perovskite SrTiO$_{3}$ with 4 Sr replaced by Ba in a supercell of 8 formula units, one quasi-random cell, (111) film at 0% biaxial strain, space group Cc, pseudocubic axes a ≤ b ≤ c by PBEsol on r2SCAN+rVV10 geometries (remark: not checked against measurements; for one orientation of the dopants) -> average Born effective charge of Ti along the a axis 6.73 e, average Z*$_{bb}$(Ti) 6.65 e, average c-axis Born charge of titanium 6.65 e, average Born effective charge of O along the a axis -3.13 e, average Z*$_{bb}$(O) -3.11 e, average c-axis Born charge of oxygen -3.11 e
(Na, Ta) co-substituted perovskite BaTiO$_{3}$ (4 Na on Ba sites and 4 Ta on Ti sites per 8 formula units), one quasi-random cell, stress-free, space group Cc, pseudocubic axes a ≤ b ≤ c by PBEsol on r2SCAN+rVV10 geometries (remark: not checked against measurements) -> average Born effective charge of Ti along the a axis 6.63 e, average Z*$_{bb}$(Ti) 6.33 e, average c-axis Born charge of titanium 6.33 e, average Born effective charge of Ta along the a axis 8.20 e, average Z*$_{bb}$(Ta) 8.06 e, average c-axis Born charge of tantalum 8.06 e
(Na, Ta) co-substituted perovskite SrTiO$_{3}$ (4 Na on Sr sites and 4 Ta on Ti sites per 8 formula units), one quasi-random cell, stress-free, space group P1, pseudocubic axes a ≤ b ≤ c by PBEsol on r2SCAN+rVV10 geometries (remark: not checked against measurements) -> average Born effective charge of Ti along the a axis 6.99 e, average Z*$_{bb}$(Ti) 6.76 e, average c-axis Born charge of titanium 6.27 e, average Born effective charge of Ta along the a axis 7.99 e, average Z*$_{bb}$(Ta) 7.86 e, average c-axis Born charge of tantalum 7.77 e
superlattice built from repeated rutile TiO$_{2}$/ZrO$_{2}$ (101) bilayers, 2 and 2 cation planes in turn, stress-free, space group P21/c, the ideal rutile cell's axes by PBEsol on r2SCAN+rVV10 geometries (remark: not checked against measurements) -> average Born effective charge of Ti along the a axis 5.61 e, average Z*$_{bb}$(Ti) 6.22 e, average c-axis Born charge of titanium 6.35 e, average Born effective charge of Zr along the a axis 5.63 e, average Z*$_{bb}$(Zr) 5.57 e, average c-axis Born charge of zirconium 7.26 e